First-principles data

Formula & Symmetry & System & Theory & Remark & Formation energy [eV] \\
\hline
Ag9Ga2Sn & P4/mmm & neutral Ga vacancy, 24-atom cell, from the pure elements & PBEsol & doubtful & 0.77 \\
HfSnPt2S8 & P1 & neutral antisite S on the Pt sublattice (S_Pt) (site 2 of 2), 24-atom cell, from the pure elements & MACE-MPA-0 (machine-learned potential) & doubtful: it includes the strain energy of another functional's geometry & 2.92 \\
CaNiCuSi2 & I-4m2 & neutral Cu vacancy defect (v_Cu), 25-atom cell, from the pure elements & HSE06 & doubtful: it includes the strain energy of another functional's geometry & 1.08 \\
Sn4SeTe3 & P2/c & neutral antisite Sn on the Se sublattice (Sn_Se), 32-atom cell, from the pure elements & r2SCAN & doubtful: the cells may differ in a second way, such as a distortion that only some of them made, so their differences needn't come from the stated change & 1.28 \\
BaCu2GeS4 & P3121 & neutral Cu vacancy, 24-atom cell, from the pure elements & PET-OMat-S (machine-learned potential) & - & 0.53 \\
Mg2CdZn2Se5 & I-4m2 & neutral Mg vacancy defect (v_Mg), 30-atom cell, from the pure elements & PBEsol & - & 4.93 \\
Na & Im-3m & neutral C interstitial, 32-atom cell, from the pure elements & LDA & - & 4.34 \\
Sc2MnPd9 & P4/mmm & neutral antisite Mn on the Pd sublattice (Mn_Pd) (site 1 of 4), 24-atom cell, from the pure elements & MACE-MPA-0 (machine-learned potential) & - & 0.15 \\